Simulation summary

crystal; case; method; remark; computed doping-induced change in the separation of the host-like conduction and valence band edges [eV]
anatase TiO2 (I41/amd) doped with F on 3.12% of the O sites (1.8×10²¹ cm⁻³); non-SOC calculation, ordered array of neutral impurities, host at its undoped r2SCAN lattice constants; LAK on r2SCAN geometries; the same calculation in HSE06 missed its lab check; 0.134
Be-doped AlP (F-43m, 3.8×10²⁰ cm⁻³, 1.56% of Al sites substituted); non-SOC calculation, ordered array of neutral impurities, host at its undoped r2SCAN lattice constants; TASK on r2SCAN geometries; the same calculation in HSE06 missed its lab check; -0.029
GaAs (F-43m) with Ca on 3.12% of the Ga sites (6.9×10²⁰ cm⁻³); periodic array of neutral dopants, at the undoped r2SCAN lattice, no spin-orbit coupling; HSE06 on r2SCAN geometries; this method missed its lab check; -0.028
4H-SiC (P63mc) with Te on 1.56% of the C sites (7.6×10²⁰ cm⁻³); periodic array of neutral dopants, site beside 4 Si (hexagonal), at the undoped r2SCAN lattice, site symmetry m, no spin-orbit coupling; r²SCAN; "not checked against measurements; another form is close in energy, and other methods may prefer it; other states lie between the host-like edges"; -0.168